{"compound": "(11-20) HfZrBiSb surface", "space_group": "P-3m1", "system": "4.1 Å thick", "method": "PBEsol", "DOS near E_F (about ±0.2 eV) [states/eV per atom]": 0.716}